{"compound": "Au1 Bi1 Rb2", "space_group": "Cmcm", "method": "r²SCAN", "q_Bader(Au) [e]": -0.72}
{"compound": "Au1 Bi1 Ca1", "space_group": "F-43m", "method": "r²SCAN", "q_Bader(Au) [e]": -1.09}